First-principles data

crystal	symmetry	system	theory	remark	formation energy [eV]
trigonal TaW3Se7Te	P3m1	neutral vacancy on the Se sublattice (site 6 of 7), vs. pure elements, 48 atoms/cell	r²SCAN+rVV10	-	3.57
tetragonal AuGaTe2	I-42d	neutral vacancy on the Au sublattice, vs. pure elements, 32 atoms/cell	r²SCAN+D3(BJ)-ATM	-	-0.02
Sc3AsTe3	P21/m	neutral As vacancy, 28-atom cell, from the pure elements	r²SCAN+D3(BJ)	-	4.11
In5AlP3Sb3	Cm	neutral P vacancy (site 2 of 3), 36-atom cell, from the pure elements	HSE06 hybrid DFT	doubtful: it includes the strain energy of another functional's geometry	2.42
monoclinic Sc2In3GaN6	C2/m	neutral vacancy on the In sublattice (site 2 of 2), vs. pure elements, 36 atoms/cell	vdW-DF2	doubtful: it includes the strain energy of another functional's geometry	1.81
Rh6PtGa	C2/m	neutral Pt-on-Rh antisite (next to 3 Ga, 1 Pt and 8 Rh), 32-atom cell, from the pure elements	HSE06 hybrid DFT	doubtful: it includes the strain energy of another functional's geometry	-0.06
monoclinic CdGa5Al5O16	Cm	neutral vacancy on the O sublattice (site 1 of 12), vs. pure elements, 27 atoms/cell	DFT (PBEsol)	-	3.91
hexagonal TaCo	P6_3/mmc	neutral Co-on-Ta antisite (16-fold site), 36-atom supercell, Co-rich conditions	MACE-MPA-0 (machine-learned potential)	-	0.52